First-principles data

We ran PBEsol ΔSCF on r²SCAN+rVV10 geometries on a C atom (in a molecule with no bond to the surface; bonded to H and 2 C; one of 5 alike) of intact adsorbed SiPh(OMe)3 on non-crystalline SiO<sub>2</sub> carrying 4.1 OH per nm² of surface (surface coverage 0.69 nm⁻²) (remark: its lab check passed, but had no case like this; one small patch, and a learned potential made the glass; the surface is metastable, as it has a lower form) and found that its core-level C 1s binding energy (from the vacuum level of the adsorbate-free surface, calibrated to one measured line) is 289.64 eV. We ran r²SCAN ΔSCF on r²SCAN+rVV10 geometries on a surface O atom (bonded to 3 Hf, and to Hf of the adsorbate; 1.3 Å below the adsorbate-free surface's top heavy atom) beside the adsorbed product of the step O-H* + HfCp(NMe2)3 → O-Hf(NMe2)3* + CpH on hydroxylated monoclinic HfO2(-111), with 2.3 terminal OH and 2.3 bridging OH per nm² (coverage 0.76 per nm²) (remark: its lab check passed, but had no case like this; the product may have lower forms) and found that its core-level O 1s binding energy (from the vacuum level of the adsorbate-free surface, calibrated to one measured line) is 535.13 eV, its core-level O 1s binding-energy shift (relative to the substrate's own line) is -0.08 eV, its initial-state part of the O 1s shift (relative to the substrate's own line) is -0.08 eV and its final-state (screening) part of the O 1s shift (relative to the substrate's own line) is 0.00 eV. When a Zn atom (with a share of the trapped electrons; neighbours O at 2.06 and 2.08 Å; nearest metal Zn at 2.53 Å; 1.34 Å from the defect) at an O vacancy holding one H (charge -1; as H on metal; the missing O was bonded to 2 Ga and 2 Zn; nearest metals Zn at 1.3 Å, Zn at 1.6 Å, Ga at 2.3 Å, In at 2.8 Å and Ga at 3.2 Å) in amorphous InGaZnO<sub>4</sub> generated with a cooling rate of 3 K/ps is calculated with r2SCAN (remark: not checked against measurements; a learned potential made the glass; it may ionize in a larger cell; metals trap two of the electrons, and in HSE06 such forms are almost never as stable as charge +1; without the cell's charged background, about 0.2 eV higher per unit of positive charge; with the core hole its sign may differ), the initial-state Zn 1s binding-energy shift (relative to its element's mean in the defect-free film) is 0.76 eV and the initial-state Zn 1s binding-energy shift (relative to the same atom without the defect) is 0.48 eV. When Mo(CO)6 adsorbed on a full inhibitor layer of butyl(dimethylamino)dimethylsilane (bound by SiMe2(nBu)(NMe2) → SiC8H20N* + ½ H2; 2.0 per nm²) on bare Mo(110) (1.54 nm² cell) is calculated with r²SCAN+rVV10, the shortest distance from the molecule's O to an inhibitor's H is 2.32 Å, the height of the precursor's Mo above the undisturbed layer's top heavy atom is 0.5 Å and the net Bader charge of the adsorbed molecule is -0.10 e. When cyclo[CH2CH2CH2CH2CH2CH2CHCH] adsorbed on Ru(0001) is calculated with detailed balance with unit sticking on optB88-vdW//rev-vdW-DF2 (remark: the same calculation in rev-vdW-DF2 missed its lab check on binding energies), the log10 of the desorption rate constant in s⁻¹ (200 °C) is -0.9, the log10 of the desorption rate constant in s⁻¹ (300 °C) is 2.4 and the log10 of the desorption rate constant in s⁻¹ (400 °C) is 4.7. When oxygen-deficient tetragonal ZrO<sub>2</sub> (P42/nmc), 6.25% of O sites vacant with no charge compensation (no external stress, supercell composition Zr<sub>32</sub>O<sub>60</sub>) is calculated with HSE06 on r²SCAN+rVV10 geometries (remark: not checked against measurements), the highest filled level relative to the polar Pca21 phase's (aligned at the anions) is 0.73 eV and the lowest empty level relative to the polar Pca21 phase's (aligned at the anions) is 0.25 eV. We ran transition-state theory on optB88-vdW//r²SCAN+rVV10 on the reaction Mo(cht)(CO)2* + H2 → MoH(CO)2(cht·H)* on amorphous Al2O3 with 7.2 OH per nm², carrying the product of Mo(cht)(CO)3 → Mo(cht)(CO)2* + CO (1.11 nm² cell, gas at 10 Pa) (remark: not checked against measurements; a higher saddle may lie on the way; one patch of a glass that a learned potential made; the slab has a lower form; with estimated vibrations) and found that its log10 of the rate constant of the reaction from the adsorbed state in s⁻¹ (250 °C) is 1.0. When a free-standing (110) film of 8 cation layers cut from monoclinic (P21/c) ZrO2 (with 1 H2O taken up on each face per 39 Å² cell) is calculated with LDA on r²SCAN+rVV10 geometries (remark: not checked against measurements; sensitive to the arrangement of H), the magnitude of the difference between its faces' vacuum levels is 0.00 eV. We ran r²SCAN+rVV10 on the etch step SF6(g) → 3 F (each on 1 Rh) + SF3 (near the surface, with no covalent bond to it), where the SF3 is held as a cation (SF6 breaking its S-F bond) on bare Rh(111) (0.99 nm² cell) (remark: not checked against measurements; r2SCAN+rVV10's magnetism here may be an artefact) and found that its adsorption energy before reaction (negative if bound) is -0.33 eV and its reaction energy (from the separated reactants to the product) is -1.74 eV.